Simulation summary

* aluminum monoxycarbide (Al2CO) (P-6m2, no. 187), neutral Al vacancy (V_Al) (next to 3 C and 2 O), periodic cell with 32 atoms: DFT-LDA (remark: doubtful: the moment doesn't fit the electron count, so bands are partly filled on this k-mesh) net spin magnetization integrated over the cell 0.738 Bohr magnetons, maximum atom-resolved spin moment 0.065 Bohr magnetons
* vanadium dioxide(B) (C2/m, no. 12): DFT (PBE) magnetization M 0.33 Bohr magnetons per atom
* Mn (Fm-3m), Co substituting for Mn, 1 in 27: PET-OMat-S (machine-learned potential) ΔE_sub -0.11 eV
* Ga6P3As2Sb (P3m1, no. 156): WC (remark: doubtful: it includes the strain energy of another functional's geometry) formation enthalpy -0.28 eV/atom